ordered Ge$_{0.75}$Si$_{0.25}$ (Pmc2$_1$, #26), (010) face, H-capped slab of thickness 13.7 Å
functional: HSE12
electron affinity χ: 3.21 eV

GaAl$_2$N$_3$ (I-4m2, #119), (100) face, d$_{slab}$ = 9.4 Å
functional: DFT-r2SCAN
electron affinity χ: 3.12 eV

Ta$_2$MoS$_5$Se, neutral Ta vacancy in a sheet, 36-site supercell
functional: DFT-HSE06
remark: doubtful
electron affinity χ: 5.64 eV

Cs$_2$TlVSe$_4$ (I-42m, #121), (100) face, d$_{slab}$ = 4.2 Å
functional: vdW-DF2
electron affinity χ: 3.50 eV

KGeTe$_3$ (P-1, #2), (001) face, d$_{slab}$ = 6.5 Å
functional: DFT-HSE06
electron affinity χ: 3.27 eV

ordered Hg$_{0.2}$Zn$_{0.8}$Se$_{0.2}$Te$_{0.8}$ (R3m, #160), (11-20) face, d$_{slab}$ = 4.3 Å
functional: DFT-r2SCAN
electron affinity χ: 3.25 eV

WSTe, substitutional Bi impurity at the Te site in a sheet, on 1 of 12 sublattice sites
functional: DFT-PBEsol
electron affinity χ: 4.65 eV

scheelite LuNbO$_4$, (001) face, d$_{slab}$ = 5.4 Å
functional: DFT-HSE06
electron affinity χ: 2.50 eV